Within DD-RSH-CAM, molybdenum incorporated on the cadmium sublattice in wurtzite CdSe in No. 186 is found to have a Mo–Se nearest-neighbour bond length for charge +2 of 2.42 angstrom, an off-center displacement of Mo (charge state +2) of 0.02 angstrom, a Mo–Se nearest-neighbour bond length for charge +1 of 2.51 angstrom, an off-center displacement of Mo (charge state +1) of 0.15 angstrom, a Mo–Se nearest-neighbour bond length for charge 0 of 2.60 angstrom and an off-center displacement of Mo (charge state 0) of 0.07 angstrom.

Molybdenum incorporated on the germanium sublattice in cristobalite-like GeSe2 in No. 122 was studied in DD-RSH-CAM, where its Mo–Se nearest-neighbour bond length for charge -2 equals 2.41 angstrom, its off-center displacement of Mo (charge state -2) equals 0.48 angstrom, its Mo–Se nearest-neighbour bond length for charge -3 equals 2.51 angstrom and its off-center displacement of Mo (charge state -3) equals 0.54 angstrom.

The molybdenum interstitial in orthorhombic GeAsSe in No. 52 was studied in r2SCAN+rVV10 (remark: this charge state isn't settled), where its Mo–Se nearest-neighbour bond length for charge +4 equals 2.43 angstrom, its Mo–Ge nearest-neighbour bond length for charge +2 equals 2.57 angstrom, its Mo–Ge nearest-neighbour bond length for charge +1 equals 2.43 angstrom, its Mo–Ge nearest-neighbour bond length for charge 0 equals 2.48 angstrom, its Mo–Ge nearest-neighbour bond length for charge -1 equals 2.46 angstrom and its Mo–Ge nearest-neighbour bond length for charge -2 equals 2.48 angstrom.